Calculated properties

When the (110) surface of ZrOsSb (zirconium osmium antimonide) (F-43m) is calculated with DFT (r2SCAN), the work function is 3.88 eV.
We ran r2SCAN, with independent particles on Hf5Ge3B (P63/mcm) and found that its film's extinction coefficient k at 365 nm is 2.66 and its film's refractive index n at 365 nm is 2.93.
We ran r2SCAN's bands fitted to HSE06's (with spin-orbit coupling) on Cs4CdGa12Sb6P4 (I-43m) (temperature: 300, bands: hse06, doping: 19) and found that its band gap of the bands used, in HSE06 with spin-orbit coupling, negative for an overlap is 1.36 eV.
When GaCrF6 (R32) is calculated with r2SCAN+U, the volume is 11.6 Å³ per atom.
When KAcS2 (R-3m) is calculated with r2SCAN+rVV10, the shear modulus is 23 GPa and the Young's modulus is 58 GPa.
We ran rev-vdW-DF2 on BiRuTe (bismuth ruthenium telluride) (P21/c) and found that its net moment is 0.00 μB per atom.
We ran r2SCAN+rVV10 on tungsten(IV) telluride (R-3m) and found that its net moment is 0.00 μB per atom.
We ran DFT (r2SCAN) on Cu3NiPd2O6 (copper nickel palladium oxide) (I4122) (temperature: 300) (remark: without scattering by spins) and found that its lattice thermal conductivity in its best direction at 300 K by the Boltzmann equation in r2SCAN is 47.66 W/(m K), its mean lattice thermal conductivity with one isotope of each element at 300 K by the Boltzmann equation in r2SCAN is 46.37 W/(m K), its lattice thermal conductivity along a at 300 K by the Boltzmann equation in r2SCAN is 47.66 W/(m K), its lattice thermal conductivity along b at 300 K by the Boltzmann equation in r2SCAN is 47.66 W/(m K) and its lattice thermal conductivity along c at 300 K by the Boltzmann equation in r2SCAN is 37.35 W/(m K).
When VW6O12 (vanadium tungsten oxide) (P1) is calculated with DFT (r2SCAN), the net moment is 0.00 μB per atom.
When Hf2N2Cl (P-3m1) is calculated with DFT (r2SCAN), the volume is 15.5 Å³ per atom.
We ran strained cells' levels (r2SCAN, without spin-orbit coupling) on CsGaP2 (cesium gallium phosphide) (P21/c) and found that its holes' deformation potential is 1.6 eV.
When ScMg3P3 (scandium magnesium phosphide) (R3m) is calculated with hybrid DFT (HSE06), the theoretical least direct gap is 2.67 eV and the density is 2.17 g/cm³.
When Li4BaSe3 (lithium barium selenide) (R-3m) (temperature: 300, bands: hse06, carriers: holes, doping: 19) is calculated with phonons at Γ and the response to a field (r2SCAN+rVV10), the static permittivity, as AMSET was given it is 9.0 and the polar phonon's effective energy is 33 meV.
When LiZnAlS3 (lithium zinc aluminum sulfide) (Cc) is calculated with DFT (r2SCAN), the largest coupling of a longitudinal thickness vibration is 1.0 %, the largest longitudinal piezoelectric strain coefficient is 3.7 pC/N, the largest longitudinal piezoelectric stress coefficient is 0.28 C/m², the largest transverse coefficient e31,f of a clamped film is 0.25 C/m², the largest longitudinal piezoelectric voltage coefficient is 53.4 mV m/N and the largest harvesting figure e31,f²/ε is 1.0 GPa.
When ordered ZnSb0.5As0.5 (P212121) (temperature: 300) is calculated with r2SCAN+rVV10, the lattice thermal conductivity along c at 300 K by the Boltzmann equation in r2SCAN is 2.19 W/(m K).
When HgTaO3 (mercury tantalum oxide) (P-4n2) is calculated with DFT (r2SCAN), the volume is 15.1 Å³ per atom.